DFT results

PBEsol run on Lu5Ru4In [P4/mmm] finished: V/N = 19 Å³ per atom
r2SCAN run on AuTa2 [#12] finished: V/N = 18 Å³ per atom
MACE-MPA-0 (machine-learned potential) run on MnNiCa3O6 [#167] (remark: not the ground state) finished: V/N = 12 Å³ per atom
SevenNet-0 (machine-learned potential) run on SnSi2O6 [#21], ordering with P2 symmetry, 67% of pairs unlike finished: V/N = 17 Å³ per atom